DFT results

At the HSE06 hybrid DFT level, a substitutional boron dopant paired with interstitial iron in diamond cubic elemental silicon (charge +1, spin 2, about Cs symmetry, nucleus: Si with 4 Si at 2.37 to 2.45 Å and 1 Fe at 2.49 Å, 2.49 Å from the atom with the most spin) shows an atomic spin population (Voronoi partitioning) of 0.061 electrons, a spin-up minus spin-down s occupation in the atom's PAW sphere of 0.003 electrons, an integrated p spin density inside the atomic PAW sphere of 0.029 electrons and a d contribution to the site's PAW-sphere spin magnetisation of -0.002 electrons.